formula	symmetry	method	450 nm reflectance [%]	550 nm reflectance [%]	633 nm reflectance [%]	650 nm reflectance [%]
RhPd2Cu5	I4/mmm	DFT (r2SCAN)	59	63	65	66
SrMg2Zn2Si2	R-3m	DFT (r2SCAN)	48	52	43	42
ScHf2Ru3	P4/mmm	DFT (r2SCAN)	43	48	54	54
VWCr2	P4/mmm	DFT (r2SCAN)	58	60	58	57
RuRh4In5	P4/mmm	DFT (r2SCAN)	46	48	50	51
La2NiRh3Sb4	P-4m2	DFT (r2SCAN)	38	42	43	43
Sr2CaPd3Sb4	P-4m2	r²SCAN+rVV10	35	30	36	37
Mg2Ti4CN	P-3m1	DFT (r2SCAN)	41	43	49	49
InHfTe2	P-3m1	r²SCAN+rVV10	32	29	46	48
Ca4Ni3Zn	Pmm2	DFT (r2SCAN)	54	53	53	53
Y8C3NSe4	R-3m	DFT (r2SCAN)	29	30	31	31
Dy5Ge3B	P6_3/mcm	DFT (r2SCAN)	42	44	45	45